formula & space group & method & nearest-neighbour bond length d(Ni–Sb) [Å] & nearest-neighbour bond length d(Y–Ni) [Å] & d$_{NN}$(Bi–Bi) [Å] & nearest-neighbour bond length d(Bi–Sb) [Å] \\
\hline
Y$_4$Ni$_4$Bi$_3$Sb$_5$ & P-4m2, #115 & r2SCAN & 2.55 & 3.09 & 3.11 & 3.11 \\